We ran binary-encounter-Bethe (BEB) theory on G0W0 levels//ωB97X-D3(BJ) on gaseous SeH(NEtMe) (name: (ethylmethylamido)hydridoselenium) (remark: not checked against measurements) and found that its total electron impact ionisation cross-section at 70 eV is 16.2 Å², its total electron impact ionisation cross-section at 100 eV is 15.5 Å², its total electron impact ionisation cross-section at 200 eV is 12.0 Å², its total electron impact ionisation cross-section at 500 eV is 6.91 Å² and its total electron impact ionisation cross-section at 1000 eV is 4.16 Å².
We ran LAK on r2SCAN geometries on a Ga atom (bonded to 4 O; 2.23 Å from the defect) at interstitial H (charge -1; as H on metal; nearest metals Ga at 1.5 Å, Ga at 2.2 Å, Ga at 2.6 Å, Ga at 3.2 Å and Ga at 3.3 Å) in amorphous In-Ga oxide (In:Ga = 1:5) (remark: such values missed their lab check; a learned potential made the glass; usually not the lowest form at this charge) and found that its gallium-71 quadrupolar coupling C_Q is -17.0 MHz.
We ran r2SCAN+rVV10 on the band of the antisymmetric Mo-F stretch of F bonded to Mo (mixed with the bend of OH bonded to two Al; the higher in wavenumber of 2 such; 2 modes per cell) at the reacting site after the step O-H* + MoF6 → O-MoF5* + HF on hydroxylated α-Al<sub>2</sub>O<sub>3</sub>(0001) with a bridging OH density of 15.3 nm⁻² (slab model with a cell area of 1.4 nm²) (remark: not checked against measurements; the product may have lower forms; less sure, as it couples to atoms that were held) and found that its IR intensity per cell from the dynamic dipole normal to the surface is 48 km/mol.
We ran r2SCAN on an In atom (bonded to 5 O; 2.58 Å from the defect) at an O vacancy holding one H (charge +1; as H on metal; the missing O was bonded to 1 In and 2 Ga; nearest metals Ga at 1.7 Å, In at 2.7 Å, Ga at 2.9 Å, Ga at 3.0 Å and Zn at 3.1 Å) in amorphous multicomponent oxide with In, Ga and Zn cations in a mole ratio of 1:2:1 (remark: such values missed their lab check, which had only other elements; a learned potential made the glass) and found that its quadrupole coupling constant C_Q of ¹¹⁵In is 314 MHz and its η (EFG) is 0.17.
When the band of the rock of CH2 bonded to C and two Ru (mixed with the wag of CH2 bonded to C and two Ru; twist of CH2 bonded to C and two Ru; the highest in wavenumber of 3 such; one mode per cell) at the reacting site after the step Et* → CH2=CH2* + H* (earlier: Et is adsorbed alone) on bare Ru(0001) surface (slab model with a cell area of 1.0 nm²) is calculated with PBEsol (remark: not checked against measurements; the product may have lower forms), the IR intensity per cell from the dynamic dipole normal to the surface is 0.0 km/mol.
We ran DD-r2SCAN on C on Si's site next to Cl on C's site in 4H-SiC (space group P63mc) (in its lowest form at each charge) (remark: not checked against measurements) and found that its defect relaxation volume in charge state +1 at E<sub>F</sub> = E<sub>VBM</sub> is 1.5 Å³, its relaxation volume at charge +1, Fermi level at the bottom of the conduction band is 2.0 Å³, its dE_f/dε_∥ ((001) biaxial strain, tension positive, charge state +1, E<sub>F</sub> = E<sub>VBM</sub>) is -132 meV/%, its strain derivative of the defect formation energy for uniaxial stress along [100] (tensile strain positive), charge state +1, E<sub>F</sub> at the VBM, minimum over defect orientations is -96 meV/% and its max ∂E<sub>form</sub>/∂ε for [100] uniaxial stress, tension positive, maximum taken over orientations, charge state q = +1, ε<sub>F</sub> = VBM is 35 meV/%.
When cleavage through a sheet of Si on Mo sites in the (001) plane of MoSi2 (space group I4/mmm) (C11b structure, 2.44 Si per nm² or 1 per 4 primitive cells of the plane, neutral cell, cut between atomic planes 1.33 Å apart, with Si outermost on both sides) is calculated with PBEsol on rescaled r2SCAN geometries (remark: not checked against measurements), the E<sub>seg</sub> per Si atom (bulk → relaxed cleavage surface, negative values weaken cohesion) is -2.66 eV, the relative change in relaxed cleavage energy compared with the pristine crystal is -19.8 % and the relaxed work of separation W<sub>sep</sub> (both surfaces combined) is 4.23 J/m².
We ran harmonic transition-state theory on RPBE//rev-vdW-DF2 on the dissociation of adsorbed AlH<sub>2</sub>(Me-amd) into adsorbed AlH<sub>2</sub> and adsorbed Me-amd on Co(0001) (Me-amd: N,N'-dimethylacetamidinate) (remark: only an estimate, as no saddle converged; a reactant or product has no intact minimum; further bonds break past the saddle) and found that its log10 of the forward rate constant in s⁻¹ at 200 °C is -5.7, its log10 of the forward rate constant in s⁻¹ at 300 °C is -2.3, its log10 of the forward rate constant in s⁻¹ at 400 °C is 0.0 and its log₁₀ of the surface reaction probability per collision from the gas phase at 300 °C is -18.0.
We ran collision theory for hard spheres 5 Å across on the gas-phase oxidative addition Rh(hfac)(CO) + SiH<sub>2</sub>Cl<sub>2</sub> → RhH(SiHCl<sub>2</sub>)(hfac)(CO) (hfac: hexafluoroacetylacetonate) (remark: not checked against measurements; no saddle was found, and the real rate may be far lower; may be far slower at low pressure; a second search found a slower path, over a saddle) and found that its log10 rate constant (upper bound, cm3 molecule-1 s-1, 100 °C, high-P limit) is -9.6, its log10 rate constant (upper bound, cm3 molecule-1 s-1, 200 °C, high-P limit) is -9.5, its log10 rate constant (upper bound, cm3 molecule-1 s-1, 300 °C, high-P limit) is -9.5 and its log10 rate constant (upper bound, cm3 molecule-1 s-1, 400 °C, high-P limit) is -9.5.
We ran PBEsol ΔSCF on r2SCAN+rVV10 geometries on a C atom (in C2H6N; bonded to 3 H and N; one of 2 alike) of reacted SiMe3(NMe2) (split into C3H9Si (on O) and C3H9N (with CH3 from the slab, with no bond to the surface)) on α-cristobalite SiO2(101) with 4.9 OCH3 per nm² (coverage 0.61 per nm²) (remark: its lab check passed, but had no case like this; other products may be lower) and found that its E<sub>B</sub>(C 1s) (adsorbate-free surface E<sub>vac</sub> = 0, calibrated to one experimental line) is 290.11 eV.
When the 13 non-hydroxyl O atoms (those within 4 Å of the defect) at interstitial H (charge +1; as a hydroxyl; nearest metals Ga at 2.4 Å, Ga at 2.4 Å, Ga at 2.8 Å, Ga at 3.0 Å and Ga at 3.3 Å) in Ga<sub>2</sub>O<sub>3</sub> (amorphous) is calculated with r2SCAN (remark: not checked against measurements; a learned potential made the glass; without the cell's charged background, about 0.2 eV higher per unit of positive charge), the average initial-state O 1s BE shift vs. the same atoms in the defect-free cell is 0.15 eV.
We ran PBEsol on HSE06 geometries on an In atom occupying a Ga lattice site adjacent to a Li atom occupying a Ga lattice site (In<sub>Ga</sub>–Li<sub>Ga</sub>) in alpha-gallium mononitride (charge 0, spin 1, about C1 symmetry, nucleus: In with 4 N at 2.09 to 2.12 Å, part of the defect, 3.81 Å from the atom with the most spin) and found that its C<sub>Q</sub>(¹¹⁵In) is -69.3 MHz and its site spin magnetisation (Voronoi-cell integration) is 0.004 electrons.
We ran HSE06 on Mo on Ga's site in GaAlSb2 (space group P-4m2) (an ordered alloy) and found that its emission linewidth at 300 K for electron capture by the +1 charge state is 0.21 eV.
We ran HSE06 on an O atom (bonded to 1 H at 0.98 Å and 2 Al at 1.84 to 1.90 Å; bonded to the added H; 1.7 Å into the amorphous Al2O3 from the interface) at W on In's site with added H (charge +3; spin moment 1 μB; at the interface) in a stack of amorphous Al2O3 on bixbyite In2O3(001) (remark: one small model of the interface; includes a wider rearrangement of the stack) and found that its q<sub>IAO</sub>(O) in the ground state is -0.77 e.
When a Si dangling bond (backed by two Si and one O) near the interface of HfO2 on Si(001) (0.6 Å into the Si from interface 2, the lower (001) face of Si against HfO2, total charge 0, reaction: Si• + H2O → Si-OH + H) is calculated with HSE06 (remark: one path at one site in one model; the released atom ends up bonded, not free; an end point may not be fully relaxed; not checked against measurements), the E<sub>FS</sub> relative to neutral DB + H<sub>2</sub>O(g) is -0.63 eV.
We ran PBEsol on r2SCAN geometries on amorphous WSi<sub>2</sub> with one added K atom (seeded in the largest open-volume sites and relaxed, site-averaged) (remark: the same calculation in r2SCAN missed its lab check; a learned potential made the glass; other atoms move most in some hops; some hops end in hardly any well; some hops don't start from their lowest state; single hops understate the barrier to diffusion) and found that its migration barrier of the lowest-energy single hop, relative to its starting site is 0.95 eV and its transition-state solution energy for the easiest hop, relative to bulk potassium is 3.76 eV.
When an O vacancy near the interface of nitrided SiO2 on the polar faces of 4H-SiC (5.6 Å into the amorphous SiO2 from interface 1, the Si face, (0001), of 4H-SiC against nitrided SiO2, total charge 0, reaction: Si-Si + HF → Si-F + H-Si) is calculated with HSE06 (remark: one path at one site in one model; an end point may not be fully relaxed; may include a change elsewhere in the stack; not checked against measurements), the reaction energy, ΔE is -2.56 eV.
We ran r2SCAN on Be migration by the vacancy mechanism in Ni3Si (space group Pm-3m) (on Ni's site, paired with a vacancy of Ni) (remark: this method missed its lab check; an upper bound) and found that its activation energy of diffusion at a fixed vacancy concentration is 1.08 eV.
When interstitial H in non-crystalline In-Nb oxide of metal ratio In:Nb = 5:1 (site mean) is calculated with HSE06 (remark: a learned potential made the glass; not checked against measurements; some of its traps are shallow in r2SCAN, and may ionise in a larger cell), the E(OH beside 2 trapped e⁻) − E(hydride) at charge -1 is -0.63 eV.
We ran HISS on interstitial Ga (Ga<sub>i</sub>) in cubic gallium monophosphide (spin magnetic moments of 0 and 1 μB in charge states +1 and 0, respectively) (remark: one charge is never the lowest (negative U); from an extrapolated curve; such values missed their lab check) and found that its ΔE<sub>rel</sub> at q = 0, initial geometry q = +1 is 0.76 eV.
We ran RPBE//r2SCAN+rVV10 on the reaction In(acnac)2* + F* + Hacnac(g) → In(acnac)3* + HF(g) (acnac = 4-iminopent-2-en-2-olate) at a top In atom (originally bonded to 6 F) on InF<sub>3</sub> (01-12) surface (in-plane supercell area: 1.17 nm2) (remark: not checked against measurements; a state may be metastable; crowded by its periodic images) and found that its reaction energy of ligand uptake is 2.22 eV.
We ran binary-encounter-Bethe (BEB) theory on G0W0 levels//ωB97X-D3(BJ) on gaseous AlMe2(OAc) (name: (acetato)dimethylaluminium) (remark: not checked against measurements) and found that its electron energy at the ionization cross section maximum is 76 eV.
We ran optB86b-vdW on r2SCAN geometries on In diffusion via vacancies in ScAl (space group No. 221) (substitutional on the Al site, paired with V_Al) (remark: not checked against measurements) and found that its E<sub>b</sub>(solute–vacancy), with E<sub>b</sub> > 0 for attraction is 0.05 eV.
We ran r2SCAN+rVV10//rev-vdW-DF2 on the reaction Si<sub>2</sub>Cl<sub>6</sub>* → SiCl<sub>2</sub>SiCl<sub>3</sub>* + Cl* on Si-terminated IrSi(011) (axes b < a < c) precovered with 19.1 Ir per nm² (periodic surface cell of 1.57 square nanometres) (remark: the same calculation in rev-vdW-DF2 missed its lab check on clean surfaces' barriers; the surface itself rearranges; the saddle is mainly another motion than the bond's breaking) and found that its energy barrier for the surface reaction from the adsorbed initial state is 0.10 eV and its E<sub>a</sub>,app (from the gas-phase reactant) is -1.03 eV.